Calculated properties

r2SCAN+rVV10 with dielectric-dependent hybrid r2SCAN band edges gives the tetragonal CdZnTe2(112) [zincblende (110)]/cubic InAs(110) heterojunction, lattice match 2 (remark: not checked against measurements) a valence band step from InAs to CdZnTe2 of -0.25 eV and a conduction band step from InAs to CdZnTe2 of 1.27 eV.
r2SCAN+rVV10 gives the cubic InP(100)/cubic CdSe(100) heterojunction, lattice match 4 (remark: this method missed its lab check) a conduction band step from CdSe to InP of 0.18 eV.
r2SCAN+rVV10 predicts that a film of tetragonal TiAlN2(001) [rock salt (100)] on tetragonal ThOTe(001) (remark: this method failed a lab check: work of separation) has a separation work of 1.06 J/m².
r2SCAN+rVV10 gives a film of defect chalcopyrite ZnAl2Te4(100) on cubic CrN(100) a separation work of 0.33 J/m², a minimum interfacial distance of 2.88 Å and an interface dipole of 0.74 eV.
r2SCAN+rVV10 gives a film of monoclinic Al2O3(100) on cubic RuAl(110) (remark: this method missed its lab check) a cross-plane DC dielectric constant of the film of 8.11.
r²SCAN gives a-Al2O3 covered by Tc (remark: a learned potential made the glass) a Φm,vac (separated metal slab) of 4.176 eV and an unrelaxed work of separation of 2.146 J/m².
r2SCAN+rVV10 gives a TiAl(101)/TiAl-terminated Ti3AlN(001) stack an ideal work of separation (W_sep) of 3.10 J/m², a work of adhesion (limited to the metal's work of cohesion) of 3.10 J/m², a θc of 59 deg and an interfacial separation of 2.33 Å.
r2SCAN+rVV10 gives P-3m1 TiSe2(0001) on P-31m PbSb2O6(11-20) (remark: this method failed a lab check: work of separation) a separation work of 0.29 J/m².
r2SCAN+rVV10 with HSE06 band edges predicts that the cubic SrO(100)/zinc-blende AlSb(110) heterojunction has a valence band step from AlSb to SrO of -2.94 eV and a conduction band step from AlSb to SrO of 0.28 eV.
r²SCAN gives crystalline Tc3Ni on amorphous Al2O3 with 7 O/nm² between them (remark: a learned potential made the glass; this method failed its lab check) a Φm,eff of 5.422 eV.
r2SCAN+rVV10 predicts that a film of cubic Fe(100) on tetragonal BaTiO3(100) has a minimum interfacial distance of 1.90 Å and an interface dipole of -1.14 eV.
r²SCAN predicts that Y on top of O-terminated diamond(111) has an interfacial energy σ of -6.74 J/m².